First-principles data

With PBEsol, we obtain for the (11-20) surface of Sn2SiGe3 (space group P3m1) (6.3 Å film, hydrogen-capped) a nucleus-to-nucleus film thickness excluding hydrogen atoms of 4.326 Å and a minimum pair distance r_min (H atoms omitted) of 2.395 Å.
Calculations on the (110) facet of α-tin (11.8 Å thick hydrogen-passivated film) with PBE yield a nucleus-to-nucleus film thickness excluding hydrogen atoms of 9.264 Å and a minimum pair distance r_min (H atoms omitted) of 2.850 Å.
Calculations on the (110) surface of 3C-SiC (space group F-43m) (7.8 Å film, hydrogen-capped) with PBE yield a nucleus-to-nucleus film thickness excluding hydrogen atoms of 6.161 Å and a minimum pair distance r_min (H atoms omitted) of 1.875 Å.
With PBEsol, we obtain for the (11-20) surface of SnGe (space group R-3m) (8.6 Å film, hydrogen-capped) a nucleus-to-nucleus film thickness excluding hydrogen atoms of 6.788 Å and a minimum pair distance r_min (H atoms omitted) of 2.476 Å.
With PBE, we obtain for the (101̄1) facet of hexagonal diamond (carbon) (12.5 Å thick hydrogen-passivated film) a nucleus-to-nucleus film thickness excluding hydrogen atoms of 12.48 Å and a minimum pair distance r_min (H atoms omitted) of 1.528 Å.
Calculations on the (010) facet of orthorhombic SnGeSi₄ (space group Imm2) (8.0 Å thick hydrogen-passivated film) with PBEsol yield a nucleus-to-nucleus film thickness excluding hydrogen atoms of 6.132 Å and a minimum pair distance r_min (H atoms omitted) of 2.341 Å.
Calculations on the (111) facet of germanium (10.0 Å thick hydrogen-passivated film) with PBE yield a nucleus-to-nucleus film thickness excluding hydrogen atoms of 7.364 Å and a minimum pair distance r_min (H atoms omitted) of 2.482 Å.
With PBE, we obtain for the (001) surface of open-framework Si (Si24) (space group Cmcm) (12.8 Å film, hydrogen-capped) a nucleus-to-nucleus film thickness excluding hydrogen atoms of 10.33 Å and a minimum pair distance r_min (H atoms omitted) of 2.349 Å.
Calculations on the (100) facet of tetragonal SnSi₂Ge₃ (space group I4̄m2) (4.0 Å thick hydrogen-passivated film) with PBEsol yield a nucleus-to-nucleus film thickness excluding hydrogen atoms of 2.129 Å and a minimum pair distance r_min (H atoms omitted) of 2.376 Å.
With PBE, we obtain for the (11-20) surface of Sn3Si (space group R3m) (9.0 Å film, hydrogen-capped) a nucleus-to-nucleus film thickness excluding hydrogen atoms of 6.919 Å and a minimum pair distance r_min (H atoms omitted) of 2.614 Å.
With PBE, we obtain for the (100) facet of monoclinic ordered Ge₀.₂₅Si₀.₇₅ (space group C2) (10.1 Å thick hydrogen-passivated film) a nucleus-to-nucleus film thickness excluding hydrogen atoms of 8.009 Å and a minimum pair distance r_min (H atoms omitted) of 2.313 Å.
With PBEsol, we obtain for the (112̄0) facet of trigonal ordered Ge₀.₇₅Si₀.₂₅ (space group P3m1) (11.9 Å thick hydrogen-passivated film) a nucleus-to-nucleus film thickness excluding hydrogen atoms of 9.922 Å and a minimum pair distance r_min (H atoms omitted) of 2.393 Å.
With r2SCAN, we obtain for the (112̄0) facet of trigonal ordered Sn₀.₅Ge₀.₂₅Si₀.₂₅ (space group P3m1) (6.3 Å thick hydrogen-passivated film) a nucleus-to-nucleus film thickness excluding hydrogen atoms of 4.570 Å and a minimum pair distance r_min (H atoms omitted) of 2.416 Å.
With PBEsol, we obtain for the (001) facet of orthorhombic ordered Si₀.₅Sn₀.₅ (space group Pmma) (12.1 Å thick hydrogen-passivated film) a nucleus-to-nucleus film thickness excluding hydrogen atoms of 10.23 Å and a minimum pair distance r_min (H atoms omitted) of 2.434 Å.
Calculations on the (11-20) surface of SnGe3 (space group P3m1) (6.2 Å film, hydrogen-capped) with PBEsol yield a nucleus-to-nucleus film thickness excluding hydrogen atoms of 4.268 Å and a minimum pair distance r_min (H atoms omitted) of 2.449 Å.
Calculations on the (112̄0) facet of rhombohedral ordered Sn₀.₂₅Si₀.₇₅ (space group R3m) (8.1 Å thick hydrogen-passivated film) with PBEsol yield a nucleus-to-nucleus film thickness excluding hydrogen atoms of 6.316 Å and a minimum pair distance r_min (H atoms omitted) of 2.349 Å.